Computed values

Cl-doped Σ5 (210)[001] symmetric tilt grain boundary of bcc Mo (1 solute atom per 0.89 nm²) was studied in DFT-PBEsol (remark: the same calculation in r2SCAN missed its lab check), where its segregation energy from a substitutional site in bulk Mo (negative if bound) (most stable site) equals -2.35 eV.